InSbSeTe2 (Imm2) by PBEsol => atomic volume 28.4 Å^3/atom
InGaN2 (P3m1) by PBEsol => cell parameter a 3.351 Å, unit cell dimension c 5.493 Å
hcp Li(0001) surface, 20.0 Å thick film by LDA => work function 3.35 eV; vs experiment: Li (phase not stated): work function 2.9 eV (polycrystal, not well substantiated, field emission)
ScGe2SbTe5 (P3m1), Sb_Ge⁰ defect (site 2 of 2), 36-site supercell by rVV10 => mean outward relaxation of the nearest neighbours around the defect 0.069 Å, greatest distance moved by any host atom 0.125 Å
GeSi2N4 (Cc), V_Si⁰ defect (site 1 of 2), 28-site supercell by PBEsol => mean outward relaxation of the nearest neighbours around the defect 0.083 Å, greatest distance moved by any host atom 0.208 Å
Cd4ZnS5 (Cm) by PW91 => hole effective mass (harmonic mean over directions) 0.336 m₀
MgAu2PbSn2 (R3m) by PBEsol => bulk modulus 70 GPa
TiNbSi4(110) surface (F222), 6.2 Å thick film by MACE-MPA-0 (machine-learned potential) => surface energy γ 2.28 J/m²
As2S3, V_As⁰ defect (site 3 of 4) in a sheet, 20-site supercell by PBEsol (remark: doubtful) => work function 4.97 eV
Li3Mg3Ag2 (Amm2), In substituting for Li (site 1 of 2), 1 in 12 by PBEsol => substitution energy -0.31 eV
1T-TiS2, Ti_i⁰ defect, 27-site supercell by r2SCAN+D3(BJ) => mean density of states in a window of roughly ±0.4 eV centred on E_F 0.394 states/eV per atom
In2GaN3 (Cm) by r2SCAN+D3(BJ)-ATM => bulk modulus 158 GPa
MoC(10-10) surface (P6_3/mmc), 10.0 Å thick film by PW91 => mean density of states in a window of roughly ±0.2 eV centred on E_F 0.406 states/eV per atom
InGaSSe (R3m), sheet, 3 layers by PBE+D3(BJ) (remark: doubtful) => electron affinity 4.74 eV
AlN(11-20) surface, 7.8 Å thick film by HSE03 => calculated band-gap energy 3.67 eV; vs experiment: bulk AlN (wurtzite, P63mc): band gap 6.23 eV (direct)
Sn3SeTe2 (P-3m1), (10-10) surface, 11.4 Å film by PBEsol => nearest-neighbor distance averaged over all atoms 2.927 Å, separation of the film's two opposite outermost atomic planes 10.19 Å, smallest interatomic separation 2.801 Å
gamma-TiAl(110) surface (P4/mmm), 8.0 Å thick film by r2SCAN => work function 4.10 eV
orthorhombic GeSe, isolated sheet, layer count 2 by rev-vdW-DF2 => nearest-neighbor distance averaged over all atoms 2.555 Å, geometric thickness (center to center of the outermost atoms) 8.127 Å, avg. interlayer spacing 5.547 Å
ScInGa2O6 (R3), Cd substituting for Ga (site 1 of 2), 1 in 8 by PBEsol => net μ_spin per cell 0.999 Bohr magnetons, maximum site-projected spin moment 0.098 Bohr magnetons
W3Ge2Si4(100) surface (C2/m), 4.0 Å thick film by PBE => nearest-neighbor distance averaged over all atoms 2.557 Å, separation of the film's two opposite outermost atomic planes 2.810 Å, smallest interatomic separation 2.440 Å
CdAs(010) surface (Pbca), 11.7 Å thick film by HSE06@PBE => electron affinity 3.94 eV
Ni2AlIn5 (P2/m) by PET-OMat-S (machine-learned potential) => bulk modulus 50 GPa
MoN(10-10) surface (P6_3/mmc), 12.3 Å thick film by r2SCAN+D3(BJ)-ATM => work function 4.83 eV; vs experiment: MoN (phase not stated): work function 5.33 eV (capacitor top electrode material)
NbWC2 (P-6m2), Se_C defect (next to 3 Nb and 3 W), on 1 of 16 sublattice sites by PBEsol => mean density of states in a window of roughly ±0.4 eV centred on E_F 0.328 states/eV per atom